| Formula | Space group | Functional | Remark | Energy of formation [eV per atom] |
|---|---|---|---|---|
| InAlSe2 | R-3m | RPA@r2SCAN | - | -0.78 |
| Zr6N6TeS2 | P-31m | LDA | doubtful: it includes the strain energy of another functional's geometry | -1.89 |
| Pt7Li3 | C2/m | PBEsol | - | -0.38 |
| RhAgNiAl5 | P3m1 | r2SCAN | - | -0.44 |
| NbInF3 | Pm-3m | PBEsol | doubtful: a missing or small moment may come from starting with too little spin, or none | -1.65 |
| Ta5VAg2 | P-4m2 | PBEsol | - | 0.24 |
| W2Mo2STe7 | P3m1 | MACE-MPA-0 (machine-learned potential) | doubtful: it includes the strain energy of another functional's geometry | -0.26 |
| In6AlP5Sb2 | R3m | MACE-MPA-0+D3(BJ) (machine-learned potential) | - | -0.11 |
| Sn2STe3 | P-3m1 | SOGGA | doubtful: it includes the strain energy of another functional's geometry | -0.16 |
| Zn2CrAl3O8 | R-3m | PBEsol | - | -2.53 |
| TaNb2Mo8 | C2/m | PBEsol | - | -0.11 |
| Lu6Cu2ZnAg3 | I4mm | PBEsol | - | -0.30 |
| MgIr2Ge2 | Pmmn | r2SCAN+rVV10+SOC | - | -0.33 |
| Cu2ZnSnO4 | P1 | BLYP | doubtful: it includes the strain energy of another functional's geometry | -1.08 |
| PdNi2Al | P4/mmm | r2SCAN | - | -0.46 |
| Ba2IrO6 | Fm-3m | PBEsol | - | -1.69 |
| HfNbCoSi2 | C2/m | r2SCAN | - | -0.76 |
| Pt2Mg3 | P-3m1 | vdW-DF2 | - | -0.91 |
| SrCa2Pt9 | R-3m | PBEsol | - | -0.72 |
| Ruddlesden-Popper Sr2HfO4 | - | rSCAN | - | -3.53 |
| YPdAu4 | Cmcm | SevenNet-0 (machine-learned potential) | doubtful: it relaxed to a cell whose proportions differ from the given one's by over 8% | -0.54 |
| Lu4Te3S4 | C2/m | LDA | doubtful: it includes the strain energy of another functional's geometry | -1.68 |
| InTeF | P-1 | vdW-DF | doubtful: it includes the strain energy of another functional's geometry | -1.32 |
| ScSiO | R-3m | LDA | - | -2.31 |